Sr2SnSbP in #8 by LAK (remark: doubtful: it includes the strain energy of another functional's geometry) -> alloy formation enthalpy from the Cmc21 parent compounds Sr2SnSb2 and Sr2SnP2 32.48 meV per atom
In2AlAs3 in #36, (110) facet, slab thickness = 4.1 Å by r²SCAN -> electron affinity 3.36 eV
MgSn4ZnO6, 2D sheet by HSE03 (remark: doubtful) -> electron affinity 2.42 eV
CoTi2Ge2 in P4/mbm, (100) surface, 9.1 Å film by SOGGA (remark: doubtful: it includes the strain energy of another functional's geometry) -> E_surf 2.20 J/m^2
Li2TiN2 in #164 by TPSSh -> calculated widest band gap in the vicinity of the Fermi level 1.595 eV, calculated ε(lowest unoccupied) − ε(highest occupied) 1.595 eV
Hf2PdAu3 in #99 by MACE-MPA-0 (machine-learned potential) -> compression modulus 171 GPa
La4Ni3Pt3Mn2Si8 in #5 by N12 (remark: doubtful: it includes the strain energy of another functional's geometry) -> alloy formation enthalpy from the P-4m2 parent compounds La2Ni3MnSi4 and La2Pt3MnSi4 -3.107 meV per atom
Ca3YHf2As6 in #12 by PBEsol -> electronic density of states near the Fermi level (within about 0.4 eV) 0.286 states/eV per atom
BaIrPtGa2 in #129, neutral Ga-on-Ir antisite, 30 atoms per supercell by r²SCAN -> average displacement of first-nearest-neighbor atoms away from the defect site 0.075 Å, maximum change in position of a host atom 0.104 Å
γ-CsPbI3 in Pnma, (001) surface, 8.8 Å film by LDA -> electron affinity 3.41 eV
VSb3Rh12 in Im-3m by r²SCAN -> electronic density of states near the Fermi level (within about 0.4 eV) 0.610 states/eV per atom, alloy formation enthalpy from the Pm-3m parent compounds VRh3 and SbRh3 1.886 meV per atom
La2Cu2GeSn in P-6m2, Sb substituting for Ge, 1 in 4 by TM -> electronic density of states near the Fermi level (within about 0.4 eV) 0.597 states/eV per atom
Sr2MgIr3Sb4 in #115, neutral Sb vacancy defect (site 1 of 3), 30-atom host supercell, chemical potentials taken from the elemental phases by PBEsol -> formation energy E_f 2.62 eV
YNb2Pd9 in P4/mmm, W substituting for Nb, 1 in 8 by r2SCAN+SOC (remark: doubtful: it includes the strain energy of another functional's geometry) -> ΔE_sub 2.11 eV
Ta2TiC3 in #164, substitutional N on the C site (site 4 of 4), substituted fraction x = 1/24 by PBEsol -> ΔE_sub -1.06 eV
Y3O4Br in #63, substitutional S on the Br site, substituted fraction x = 1/4 by LDA -> net spin magnetic moment per cell 1 Bohr magnetons, maximum spin magnetic moment on a single atom 0.766 Bohr magnetons